First-principles data

At the r²SCAN on r²SCAN+rVV10 geometries level, a surface Ni atom (bonded to H and 4 Si, and to Si of the adsorbate; 0.1 Å above the adsorbate-free surface's top heavy atom) beside reacted trisilylamine (split into H7NSi3 (on Ni and Si), H (on Si) and H (on Ni)) on bare NiSi (010) substrate (Pnma axes, b < a, c) (0.89 nm⁻² coverage) (remark: the thin slab distorts; the surface is metastable, as it has a lower form; other products may be lower) shows a Bader effective charge of nickel in the ground state of -0.38 e and a Bader charge on Ni in the core-hole state, including the charge of the hole of -0.01 e.
According to r²SCAN on r²SCAN+rVV10 geometries, a surface Ni atom (bonded to 6 Al and 4 Ni, and to Zn of the adsorbate; 0.2 Å below the adsorbate-free surface's top heavy atom; one of 2 alike) beside reacted ZnMe2 (split into CH3Zn (on Al and Ni) and CH3 (on Al and Ni)) on bare NiAl (110) substrate (1.08 nm⁻² coverage) (remark: other products may be lower) has a Bader effective charge of nickel in the ground state of -1.70 e and a Bader charge on Ni in the core-hole state, including the charge of the hole of -0.87 e.